Computed values

Q: What does r2SCAN give for Ni4 Si1 Sm1 [Cmmm]?
A: The relative increase in electrical resistivity with temperature at 300 K is 0.38 % per K, the ρ(77 K) is 2.2 μΩ·cm, the 8 nm wire resistivity at 300 K along the best of three axes is 25 μΩ·cm, the 300 K current-weighted mean free path of conduction electrons is 7.2 nm, the Drude scattering time τ at 300 K is 15 fs and the κel at 300 K from the Wiedemann–Franz relation is 43 W/m-K.

Q: What does r2SCAN give for Al6 Fe1 [Cmcm]?
A: The relative increase in electrical resistivity with temperature at 300 K is 0.40 % per K, the ρ(77 K) is 4.5 μΩ·cm, the 8 nm wire resistivity at 300 K along the best of three axes is 44 μΩ·cm, the 300 K current-weighted mean free path of conduction electrons is 7.0 nm, the Drude scattering time τ at 300 K is 11 fs and the κel at 300 K from the Wiedemann–Franz relation is 18 W/m-K.

Task: estimate the r2SCAN result for C2 Ta1 Zr1 [R-3m].
Answer: relative increase in electrical resistivity with temperature at 300 K 0.45 % per K, ρ(77 K) 1.9 μΩ·cm, 8 nm wire resistivity at 300 K along the best of three axes 31 μΩ·cm, 300 K current-weighted mean free path of conduction electrons 6.2 nm, Drude scattering time τ at 300 K 7.2 fs and κel at 300 K from the Wiedemann–Franz relation 42 W/m-K

Q: What does r2SCAN give for Ga7 Ni2 Y3 [Cmmm]?
A: The relative increase in electrical resistivity with temperature at 300 K is 0.35 % per K, the ρ(77 K) is 5.8 μΩ·cm, the 8 nm wire resistivity at 300 K along the best of three axes is 33 μΩ·cm, the 300 K current-weighted mean free path of conduction electrons is 5.4 nm, the Drude scattering time τ at 300 K is 8.5 fs and the κel at 300 K from the Wiedemann–Franz relation is 23 W/m-K.

Task: estimate the PBEsol + spin-orbit coupling result for Pt1 Si1 Sr1 [P213].
Answer: relative increase in electrical resistivity with temperature at 300 K 0.37 % per K, ρ(77 K) 4.7 μΩ·cm, 8 nm wire resistivity at 300 K along the best of three axes 63 μΩ·cm, 300 K current-weighted mean free path of conduction electrons 15 nm, Drude scattering time τ at 300 K 27 fs and κel at 300 K from the Wiedemann–Franz relation 25 W/m-K

Task: estimate the r2SCAN result for In8 La2 Rh1 [P4/mmm].
Answer: relative increase in electrical resistivity with temperature at 300 K 0.34 % per K, ρ(77 K) 4.3 μΩ·cm, 8 nm wire resistivity at 300 K along the best of three axes 31 μΩ·cm, 300 K current-weighted mean free path of conduction electrons 9.0 nm, Drude scattering time τ at 300 K 11 fs and κel at 300 K from the Wiedemann–Franz relation 35 W/m-K

Q: What does r2SCAN give for Os2 Pr1 Si2 [I4/mmm]?
A: The relative increase in electrical resistivity with temperature at 300 K is 0.37 % per K, the ρ(77 K) is 2.4 μΩ·cm, the 8 nm wire resistivity at 300 K along the best of three axes is 20 μΩ·cm, the 300 K current-weighted mean free path of conduction electrons is 9.0 nm, the Drude scattering time τ at 300 K is 14 fs and the κel at 300 K from the Wiedemann–Franz relation is 47 W/m-K.

Task: estimate the PBEsol + spin-orbit coupling result for Hf1 Pt1 Ru1 Zn1 [F-43m].
Answer: relative increase in electrical resistivity with temperature at 300 K 0.35 % per K, ρ(77 K) 2.0 μΩ·cm, 8 nm wire resistivity at 300 K along the best of three axes 87 μΩ·cm, 300 K current-weighted mean free path of conduction electrons 49 nm, Drude scattering time τ at 300 K 71 fs and κel at 300 K from the Wiedemann–Franz relation 64 W/m-K

Q: What does r2SCAN give for Hf1 In1 Pd2 [Fm-3m]?
A: The relative increase in electrical resistivity with temperature at 300 K is 0.34 % per K, the ρ(77 K) is 13 μΩ·cm, the 8 nm wire resistivity at 300 K along the best of three axes is 66 μΩ·cm, the 300 K current-weighted mean free path of conduction electrons is 2.6 nm, the Drude scattering time τ at 300 K is 4.2 fs and the κel at 300 K from the Wiedemann–Franz relation is 13 W/m-K.

Q: What does PBEsol + spin-orbit coupling give for Bi4 Sc5 Te1 [I4/m]?
A: The relative increase in electrical resistivity with temperature at 300 K is 0.36 % per K, the ρ(77 K) is 4.3 μΩ·cm, the 8 nm wire resistivity at 300 K along the best of three axes is 46 μΩ·cm, the 300 K current-weighted mean free path of conduction electrons is 10 nm, the Drude scattering time τ at 300 K is 19 fs and the κel at 300 K from the Wiedemann–Franz relation is 27 W/m-K.

Task: estimate the r2SCAN result for Sc6 Se5 Si1 [C2/m].
Answer: relative increase in electrical resistivity with temperature at 300 K 0.37 % per K, ρ(77 K) 3.8 μΩ·cm, 8 nm wire resistivity at 300 K along the best of three axes 52 μΩ·cm, 300 K current-weighted mean free path of conduction electrons 6.4 nm, Drude scattering time τ at 300 K 12 fs and κel at 300 K from the Wiedemann–Franz relation 25 W/m-K

Task: estimate the r2SCAN result for C1 Ni1 Y1 [P42/mmc].
Answer: relative increase in electrical resistivity with temperature at 300 K 0.42 % per K, ρ(77 K) 1.0 μΩ·cm, 8 nm wire resistivity at 300 K along the best of three axes 12 μΩ·cm, 300 K current-weighted mean free path of conduction electrons 20 nm, Drude scattering time τ at 300 K 41 fs and κel at 300 K from the Wiedemann–Franz relation 82 W/m-K

Q: What does r2SCAN give for Mo3 Ta1 [Immm]?
A: The relative increase in electrical resistivity with temperature at 300 K is 0.38 % per K, the ρ(77 K) is 0.53 μΩ·cm, the 8 nm wire resistivity at 300 K along the best of three axes is 14 μΩ·cm, the 300 K current-weighted mean free path of conduction electrons is 20 nm, the Drude scattering time τ at 300 K is 20 fs and the κel at 300 K from the Wiedemann–Franz relation is 160 W/m-K.

Q: What does PBEsol give for P3 Pd7 [R-3]?
A: The relative increase in electrical resistivity with temperature at 300 K is 0.35 % per K, the ρ(77 K) is 14 μΩ·cm, the 8 nm wire resistivity at 300 K along the best of three axes is 91 μΩ·cm, the 300 K current-weighted mean free path of conduction electrons is 3.6 nm, the Drude scattering time τ at 300 K is 8.1 fs and the κel at 300 K from the Wiedemann–Franz relation is 11 W/m-K.

Task: estimate the r2SCAN result for P2 Ru2 Y1 [I4/mmm].
Answer: relative increase in electrical resistivity with temperature at 300 K 0.39 % per K, ρ(77 K) 2.6 μΩ·cm, 8 nm wire resistivity at 300 K along the best of three axes 23 μΩ·cm, 300 K current-weighted mean free path of conduction electrons 8.7 nm, Drude scattering time τ at 300 K 12 fs and κel at 300 K from the Wiedemann–Franz relation 35 W/m-K

Task: estimate the PBEsol + spin-orbit coupling result for BiPdSe [P213].
Answer: relative increase in electrical resistivity with temperature at 300 K 0.35 % per K, ρ(77 K) 9.9 μΩ·cm, 8 nm wire resistivity at 300 K along the best of three axes 91 μΩ·cm, 300 K current-weighted mean free path of conduction electrons 5.7 nm, Drude scattering time τ at 300 K 11 fs and κel at 300 K from the Wiedemann–Franz relation 14 W/m-K